Simulation summary

| compound | symmetry | functional | remark | energy of formation [eV/atom] |
|---|---|---|---|---|
| orthorhombic ScCu₃S₄ | Cmmm, no. 65 | PET-OMat-S (machine-learned potential) | - | -0.59 |
| monoclinic Rb₂H₂Se | C2/c, no. 15 | LDA | - | -0.80 |
| hexagonal InMg₇ | P6̄m2, no. 187 | PET-MAD-S 1.6 (machine-learned potential) | - | -0.05 |
| Hf2PbSiO8 | Cmm2 | MACE-MPA-0 (machine-learned potential) | - | -2.68 |
| tetragonal CoIrCaSi₂ | I4̄m2, no. 119 | r²SCAN | - | -0.79 |
| Ca2AuGa3 | Cm | r²SCAN | - | -0.68 |
| orthorhombic Tl₂Ba₂O₅ | Ima2, no. 46 | vdW-DF2 | doubtful: it includes the strain energy of another functional's geometry | -1.79 |
| monoclinic SnCdMgSe₂S | Cm, no. 8 | PBEsol | - | -0.73 |
| tetragonal PbMgCs₂Se₄ | I4̄2m, no. 121 | LDA+SOC | - | -0.88 |
| orthorhombic Al₂PtRh | Cmmm, no. 65 | r2SCAN+SOC | - | -1.05 |
| A15 Ta3Au | Pm-3n | HSE06 | doubtful: it includes the strain energy of another functional's geometry | -0.05 |
| Na3LuBrCl5 | P1 | PBEsol | - | -1.99 |
| tetragonal BiCdO₂I | I4mm, no. 107 | HSE06 | - | -1.02 |
| ScMoN3 | Pmc21 | PET-OMat-S+D3(BJ) (machine-learned potential) | - | -0.93 |
| tetragonal HfScS | P4/nmm, no. 129 | SevenNet-0 (machine-learned potential) | - | -1.24 |
| rhombohedral Ac₃LiNa₂Sb₃H₃ | R32, no. 155 | r²SCAN | - | -0.91 |
| Rb2Li2SiO4 | C2/m | r²SCAN | - | -1.98 |
| InAsS3Se | P1 | r2SCAN+D3(BJ) | doubtful: it includes the strain energy of another functional's geometry | -0.35 |
| tetragonal Ni₂PtW | I4̄m2, no. 119 | WC | doubtful: it includes the strain energy of another functional's geometry | -0.20 |
| Ti4AlC2Se | P-6m2 | r2SCAN+SOC | - | -1.02 |
| LuTi2Al2Ga2 | Imm2 | PBEsol | - | -0.49 |
| monoclinic Mo₂TiCN₂ | Cm, no. 8 | rev-vdW-DF2 | doubtful: it includes the strain energy of another functional's geometry | -0.92 |
| Na2Cu2ZrS4 | C2/m | rev-vdW-DF2 | doubtful: it includes the strain energy of another functional's geometry | -1.16 |
| tetragonal ordered Sc₀.₈In₀.₂N | I4/m, no. 87 | HSE06 | - | -1.60 |
| Ta3Ru | Cmcm | optB88-vdW | - | -0.23 |
| Nb4TeS | Imma | rVV10 | - | -0.48 |
| cubic ZrAu₃NaTe₄ | P4̄3m, no. 215 | SevenNet-l3i5 (machine-learned potential) | - | -0.53 |
| tetragonal GaAgTi | P4/nmm, no. 129 | vdW-DF2 | doubtful: it includes the strain energy of another functional's geometry | 0.03 |
| LaCoC2 | Amm2 | PBEsol | - | -0.32 |
| MoRu3 | Pmmn | PBEsol | - | -0.04 |
| tetragonal NiRh₂Ge | P4/mmm, no. 123 | r²SCAN | - | -0.25 |
| monoclinic AlPS₃ | C2/m, no. 12 | r2SCAN+D3(BJ) | - | -0.68 |